DFT results

Ni3Sn in Fm-3m (at 16 GPa) was studied in r2SCAN, where its electronic density of states near the Fermi level (within about 0.2 eV) equals 0.606 states/eV per atom and its average Fermi velocity equals 5.286 10⁵ m/s.
Within PBEsol, LiLaO2 in P4/nmm (on the lattice of LiYO2) is found to have an average nearest-neighbor distance of 2.049 Å and a mean first-shell distance at the La site of 2.081 Å.
rhombohedral Cs2SrSe2O8 in #166 was studied in r2SCAN, where its volume equals 17.9 Å3/atom.
tetragonal Zr4FeNi in #97 was studied in r2SCAN, where its enthalpy of formation equals -0.12 eV/atom.